amorphous InGaZnO4, Ga atom (bonded to 4 O; 3.86 Å from the defect) at an O vacancy holding one H (charge -1; as H on metal; the missing O was bonded to 1 Ga and 2 Zn; nearest metals Ga at 1.8 Å, Zn at 2.1 Å, In at 2.5 Å, Zn at 3.0 Å and Zn at 3.4 Å)
functional: r2SCAN
remark: not checked against measurements; a learned potential made the glass; metals trap two of the electrons, and in HSE06 such forms are almost never as stable as charge +1; includes a lasting rearrangement of the glass; without the cell's charged background, about 0.2 eV higher per unit of positive charge; with the core hole its sign may differ
Ga 1s BE shift (initial state only) vs. mean Ga BE of the defect-free film: 0.08 eV
initial-state Ga 1s core-level binding energy shift relative to the same atom in the defect-free structure: 0.14 eV